DFT results

r²SCAN with HSE06 band edges run on gallium aluminum nitride (GaAl7N8) (space group Cm), B on the N site, ordered alloy, 4b site with 3 Al and 1 Ga nearest neighbors at an average distance of 1.90 Å, under the growth conditions most favorable for the defect, Δμ_B = -1.45 eV and Δμ_N = -1.3 eV relative to the elemental phases (remark: not checked against measurements) finished: formation energy with Fermi level at valence band top (charge +1) = 5.18 eV, formation energy with Fermi level at valence band top (charge 0) = 7.03 eV, formation energy with Fermi level at valence band top (charge -1) = 9.88 eV, formation energy with Fermi level at valence band top (charge -2) = 13.66 eV, formation energy with Fermi level in mid gap = 7.03 eV
PBEsol + Boltzmann transport with a constant mean free path run on intermetallic Zr2Cu (space group C2/m), r2SCAN-optimized geometry with lattice parameters b < c < a (remark: the same calculation in r2SCAN missed its lab check; the mean Hall coefficient's sign depends on the scattering that is assumed) finished: ordinary weak-field Hall coefficient at 295 K (negative if electron-like) (averaged over directions) = -0.066 ×10⁻¹⁰ m³/C
DFT-r2SCAN run on additional H atom in a-Ta4N5, in one cell, at the most stable site, with nearby atoms N 1.03, N 1.99, Ta 2.63 Å away (remark: a learned potential made the glass) finished: vibrational frequency of H in the fixed host (lowest of three modes) = 753 cm⁻¹, vibrational frequency of H in the fixed host (middle of three modes) = 959 cm⁻¹, vibrational frequency of H in the fixed host (highest of three modes) = 3140 cm⁻¹
RPBE + transition-state theory with r²SCAN vibrations run on Rh(ads) on the MnP-type RhSi(011) surface (Si termination), unreconstructed, termination with the lowest surface energy (remark: the same calculation in r2SCAN missed its lab check on pure metals' adatoms) finished: log10 of the defect's own diffusion coefficient in cm²/s at 300 °C (across [100]) = -11.2, log10 of the surface mass-transport diffusivity δD in cm³/s at 100 °C (across [100], stoichiometric crystal) = -40.6, log10 of the surface mass-transport diffusivity δD in cm³/s at 300 °C (across [100], stoichiometric crystal) = -29.7, log10 of the surface mass-transport diffusivity δD in cm³/s at 400 °C (across [100], stoichiometric crystal) = -26.7
HSE06 on r²SCAN+rVV10 geometries run on Ca-Hf co-doped wurtzite GaN with 12.5% Ca and 12.5% Hf on the cation sites, unstressed, one Ga36Ca6Hf6N48 SQS, +P to −P along the lowest unconstrained path located, 48 f.u. switched (remark: not checked against measurements) finished: switching barrier = 69.8 meV per formula unit
rev-vdW-DF2 run on a single H adatom on bare β-Si3N4(0001) (remark: not checked against measurements; the surface is metastable, as it has a lower form) finished: adsorption energy from the free atom (negative if bound) = -3.332 eV
ωB97M-V//ωB97X-D3(BJ) run on gas-phase dissociative electron attachment e⁻ + ZnMe(OMe) → ZnMe⁻ + OCH3 (remark: not checked against measurements) finished: thermochemical threshold energy at 0 K = 2.86 eV
DFT-r2SCAN run on low-density amorphous InGaZnO4 (5.53 g/cm³), O atom (neighbours Ga at 1.81 Å (which has 4 O), Zn at 1.88 Å (4 O), Zn at 1.95 Å (4 O)), pristine, quenched model 6 (remark: not checked against measurements; a learned potential made the glass) finished: initial-state O 1s binding-energy shift (relative to its element's mean in the defect-free film) = -0.50 eV
rev-vdW-DF2//r²SCAN+rVV10 run on Si0.5Ge0.5(100), with OH on each dimer's Si and H on its Ge, on alternate sides of the row, reaction aniline → NHPh* + H* (by N-H scission, opening one of the surface's Si-Ge bonds), 1.22 nm² cell (remark: not checked against measurements; one random arrangement of the alloy) finished: reaction energy (from the separated reactants to the adsorbed products, with the surface annealed) = -0.71 eV
ωB97M(2) with measured sublimation enthalpies run on the reaction MoCp(CO)2(NO)(g) + 4/9 (CH3)2NNH2(g) → Mo(s) + 5/6 CpH(g) + 4/9 CH3NCH2(g) + 3/2 CO2(g) + 4/3 HCN(g) + 1/18 N2(g) (remark: the same calculation in ωB97M-V missed its lab check) finished: reaction enthalpy at 298 K = -0.49 eV
DFT-HSE06 run on monoclinic Ga2O3, N on the O site next to the H interstitial, charge-state-specific ground-state geometry (remark: the pair may not be bound; not checked against measurements) finished: change in formation energy at a hydrostatic volume change of -1.5% (charge +2, Fermi level at the valence band top) = 100 meV, change in formation energy at a hydrostatic volume change of +1.5% (charge +2, Fermi level at the valence band top) = -98 meV, change in formation energy at +2% biaxial strain in the (001) plane (charge +2, Fermi level at the valence band top) = -269 meV, change in formation energy at -1% strain under uniaxial stress along [100] (charge +2, Fermi level at the valence band top) = 116 meV, change in formation energy at +1% strain under uniaxial stress along [100] (charge +2, Fermi level at the valence band top) = -107 meV
r²SCAN+rVV10 run on P21/c Hf0.5Zr0.5O2 co-doped with 6.25% V on the cation sublattice and 3.12% N on the anion sublattice, fully relaxed, single Hf15Zr15V2O62N2 SQS (remark: not checked against measurements) finished: shortest edge of the pseudocubic cell = 5.106 Å, middle edge of the pseudocubic cell = 5.176 Å, longest edge of the pseudocubic cell = 5.280 Å